Calculated properties

## surface reaction WOCl4(ad) → WOCl3(ad) + Cl(ad) on the Si termination of tetragonal WSi2(112) in the presence of preadsorbed Si (14.5 atoms per nm²), lateral cell area: 1.24 nm²
RPBE//rev-vdW-DF2 results
remark: the surface itself rearranges; the layer rearranges into a lower form than its reference; the search may have missed a lower arrangement of the layer; the barrier may be too low, as DFT didn't follow the whole path
energy barrier for the surface reaction from the adsorbed initial state: 0.06 eV
E_TS − E(separately adsorbed products): 1.53 eV

## CH3OH* → CH2OH* + H* on Ru(0001) already carrying 9.8 × 10¹⁴ CO/cm², lateral cell area: 1.02 nm²
optB88-vdW//rev-vdW-DF2 results
remark: the same calculation in rev-vdW-DF2 missed its lab check on clean surfaces' barriers
energy barrier for the surface reaction from the adsorbed initial state: 1.29 eV
E_TS − E(separately adsorbed products): 0.95 eV
coverage-induced shift of the transition-state energy from its clean-surface value, both relative to the gas phase: 0.19 eV

## reaction Hf(N(CH3)2)(NH3)(Cp)* → Hf(NH3)(Cp)* + N(CH3)2* on Hf/N-terminated HfN(100)
RPBE//rev-vdW-DF2 results
energy barrier for the surface reaction from the adsorbed initial state: 0.87 eV

## reaction Ni(iPr-dad)2* → Ni(iPr-dad)* + iPr-dad* on Al-terminated NiAl(100), iPr-dad: 1,4-diisopropyl-1,4-diazabutadiene
r2SCAN+rVV10//rev-vdW-DF2 results
remark: the same calculation in rev-vdW-DF2 missed its lab check; the path may rise further; only an estimate, as no saddle converged
energy barrier for the surface reaction from the adsorbed initial state: 0.21 eV
transition-state energy relative to the gas-phase reactant: -3.34 eV